[PBE0-D3(BJ)//ωB97X-D3(BJ)] gaseous AlCl2(hfac), name: dichloro(hexafluoroacetylacetonato)aluminium (remark: not checked against measurements): vertical ionization energy = 10.58 eV, adiabatic ionization energy = 10.34 eV, vertical electron affinity = 2.38 eV, adiabatic electron affinity = 2.94 eV, anion vertical detachment energy = 3.45 eV
[ωB97M-V//ωB97X-D3(BJ)] gaseous Zr(OiPr)3, name: triisopropoxozirconium (remark: not checked against measurements): vertical ionization energy = 5.87 eV, adiabatic ionization energy = 5.62 eV, vertical electron affinity = 0.18 eV, adiabatic electron affinity = 0.28 eV, anion vertical detachment energy = 0.29 eV
[B2GP-PLYP-D3(BJ)//ωB97X-D3(BJ)] gaseous SiF3(NiPr2), name: (diisopropylamino)trifluorosilane (remark: not checked against measurements): vertical ionization energy = 8.99 eV, adiabatic ionization energy = 8.47 eV
[CCSD(T)//ωB97X-D3(BJ)] gaseous Ta(NH2), name: amidotantalum (remark: not checked against measurements; not a one-electron transition, so may not be a spectrum's first strong band): vertical ionization energy = 7.03 eV
[PBE0-D3(BJ)//ωB97X-D3(BJ)] gaseous RuF(CO), name: carbonylfluororuthenium (remark: not checked against measurements; an electronic state is unsure; not a one-electron transition, so may not be a spectrum's first strong band): vertical ionization energy = 9.60 eV
[PBE0-D3(BJ)//ωB97X-D3(BJ)] gaseous SnClBr3, name: tribromochlorotin (remark: not checked against measurements): vertical ionization energy = 10.59 eV, adiabatic ionization energy = 10.21 eV, vertical electron affinity = 1.64 eV, adiabatic electron affinity = 2.64 eV, anion vertical detachment energy = 3.53 eV
[B2GP-PLYP-D3(BJ)//ωB97X-D3(BJ)] gaseous WOCl4(AsH3), name: (arsine)tetrachlorooxotungsten (remark: not checked against measurements): vertical ionization energy = 10.22 eV, vertical electron affinity = 3.05 eV, adiabatic electron affinity = 3.32 eV, anion vertical detachment energy = 3.49 eV
[B2GP-PLYP-D3(BJ)//ωB97X-D3(BJ)] gaseous LaCl, name: lanthanum monochloride (remark: a ground state's spin is unsure; not a one-electron transition, so may not be a spectrum's first strong band): vertical ionization energy = 5.72 eV